Calculated properties

Compound & System & Theory & Remark & Result \\
\hline
hydroxylated monoclinic HfO2(-111), with 2.3 terminal OH and 2.3 bridging OH per nm² & surface Hf atom (bonded to 6 O, and to F of the adsorbate; 1.6 Å below the adsorbate-free surface's top heavy atom) beside intact adsorbed SiMe3F, coverage 0.76 per nm² & PBEsol ΔSCF on r²SCAN+rVV10 geometries & its lab check passed, but had no case like this; at best metastable, as a reacted form is lower; less sure for a transition metal in a compound & E$_B$(Hf 4f7/2) − E$_B$(substrate Hf 4f7/2) 0.34 eV \\
bare Mo(110) & Hf atom (bonded to 4 N) of intact adsorbed Hf(NEtMe)4, coverage 0.65 per nm² & RPBE ΔSCF on r²SCAN+rVV10 geometries & not checked against measurements; less sure for a transition metal in a compound & core-level Hf 4f7/2 binding-energy shift (relative to Hf bonded to 4 N in gaseous Hf(NEtMe)4, after adding the adsorbate-free surface's work function) -0.26 eV \\